Calculations on Si on Ga's site next to a vacancy of In in InGaZnO4 [P2/m] (with its cations ordered, on the In site with 6 O neighbours at a mean 2.19 Å, net spin 1 μB at charge +1 and 2 μB at charge 0, in a metastable form at charge +1 and 0) with hybrid DFT (HSE06) (remark: the same atoms are lower as another defect; may be a broken-symmetry spin state; one charge is never the lowest (negative U); depends on the cell's size) yield a donor level (+/0) above E_v of 0.05 eV and a donor ionization energy (+/0) of 2.97 eV.
Calculations on Cd incorporated on the Al sublattice in α-aluminum(III) oxide [#167] (charge 0, spin 1/2, about C1 symmetry, nucleus: Cd with 6 O at 2.03 to 2.23 Å, part of the defect, 2.18 Å from the atom with the most spin) with DD-PBE0 on HSE06 geometries (remark: the isotropic part lacks core polarization) yield an isotropic hyperfine parameter a(¹¹¹Cd) of 480 MHz and an axial part (A∥ − a_iso)/2 of the cadmium-111 hyperfine interaction of -67.6 MHz.
With PW6B95-D3(BJ) on a saddle from the learned potential OrbMol-v2, we obtain for the gas-phase ligand exchange VOCl3 + Al(N(CH3)2)3 → VO(N(CH3)2)Cl2 + Al(N(CH3)2)2Cl (remark: not checked against measurements; DFT didn't confirm this saddle) a transition-state energy without ZPE or thermal corrections vs. the free reactants (singlet route, step 2 of 2) of -125.2 kJ/mol.
Calculations on the band of the Si-O stretch of OH bonded to Si (mixed with the bend of OH bonded to Si; motion of the slab's own bonds; 7 modes per cell) at the reacting site after the step O-MoOCl3* + NH3 → O-MoOCl2(NH2)* + HCl (earlier: MoOCl4 binds at O-H and loses Cl as HCl) on (101) surface of α-cristobalite SiO2 with 4.9 Q³ silanols/nm² (1.6 nm² cell) with DFT (PBEsol) (remark: not checked against measurements; the product may have lower forms) yield an IR intensity per cell from the dynamic dipole normal to the surface of 250 km/mol.